According to PBEsol ΔSCF on r²SCAN+rVV10 geometries, a surface Hf atom (bonded to 6 O, and to Cl of the adsorbate; 1.8 Å below the adsorbate-free surface's top heavy atom; one of 2 alike) beside intact adsorbed InCl3 on hydroxylated monoclinic HfO2(-111), with 2.3 terminal OH and 2.3 bridging OH per nm² (coverage 0.76 per nm²) (remark: its lab check passed, but had no case like this; its calibration, in a metal, may not carry over; less sure for a transition metal in a compound) has a core-level Hf 4f7/2 binding energy (from the vacuum level of the adsorbate-free surface, calibrated to one measured line) of 21.06 eV.